Computed values

gas-phase protolysis Mo(CH2CHCH2)Cp(CO)2 + CH3OH → Mo(CH2CHCH2)(CH3O)(CO)2 + CpH
functional: ωB97X-D3(BJ)
first reactant's reacting Mo–C bond length: 2.29 Å
Mayer bond order in reactant 1 of the Mo–C bond involved in the reaction: 1.94
Mo Hirshfeld charge (first reactant): 0.38 e
second reactant's reacting H–O bond length: 0.96 Å
H-O Mayer BO (reacting bond, reactant 2): 0.98

the reactant complex of the gas-phase ligand exchange MoOF4 + Al(CH3)2Cl → MoOClF3 + Al(CH3)2F, singlet
functional: ωB97X-V
length of the extra molybdenum-carbon bond connecting the two reaction partners: 2.59 Å
Mayer bond order of the extra molybdenum–carbon bond connecting the two reactant fragments: 0.45
net Hirshfeld charge on the first reactant moiety: 0.13 e

gaseous MoPhF5
functional: PBE0-D3(BJ)
d(Mo-C), centre to ligand: 2.106 Å
shortest centre–ligand Mo–F bond length: 1.834 Å
longest Mo-F bond length, centre to ligand: 1.844 Å
IAO partial charge of the central Mo atom: 2.17 e
atoms-in-molecules (AIM) charge of the central Mo atom: 2.96 e

gaseous MoCpBr⁺, quartet, cation of: bromo(cyclopentadienyl)molybdenum
functional: ωB97X-D3(BJ)
distance from central Mo to ligand C: 2.286 Å
d(Mo–Br): 2.357 Å
Br–Mo–Cg angle (Cg = Cp ring centroid): 179 °

gaseous Mo(CO)2(N2)⁻, doublet, anion of: dicarbonyl(dinitrogen)molybdenum
functional: ωB97X-D3(BJ)
distance from central Mo to ligand C: 1.891 Å
distance from central Mo to ligand N: 1.977 Å
C–Mo–C interatomic angle: 83 °
C–Mo–N valence angle: 89 °

gas-phase reaction Mo(MeCp)(CO)2(NO) + SiH(NH2)3 → MoH(CO)2(NO) + Si(NH2)3(cyclo[C(CH3)CHCHCHCH]), second reactant: a molecular model of a hydride on nitride; surface modeled: silicon nitride
functional: ωB97X-D3(BJ)
first reactant's reacting Mo–C bond length: 2.33 Å
Mayer bond order in reactant 1 of the Mo–C bond involved in the reaction: 1.75
Mo Hirshfeld charge (first reactant): 0.35 e
second reactant's reacting Si–H bond length: 1.49 Å
Si-H Mayer BO (reacting bond, reactant 2): 0.95
net atomic charge of Si in the second reactant from Hirshfeld analysis: 0.42 e

gaseous Mo(CO)(PMe3), name: carbonyl(trimethylphosphine)molybdenum
functional: ωB97X-D3(BJ)
distance from central Mo to ligand C: 1.846 Å
d(Mo–P): 2.345 Å
C–Mo–P valence angle: 80 °

the gas-phase protolysis MoCp(CO)2(NO) + CH3OH → Mo(CH3O)(CO)2(NO) + CpH
functional: ωB97X-D3(BJ)
first reactant's reacting Mo–C bond length: 2.34 Å
Mayer bond order in reactant 1 of the Mo–C bond involved in the reaction: 1.78
Mo Hirshfeld charge (first reactant): 0.36 e
second reactant's reacting H–O bond length: 0.96 Å
H-O Mayer BO (reacting bond, reactant 2): 0.98